formula  symmetry  system  theory  ρ(300 K) [μΩ-cm]
ZrNbCSi  P-3m1  on the lattice of ZrNbCGe  DFT-r2SCAN  35.8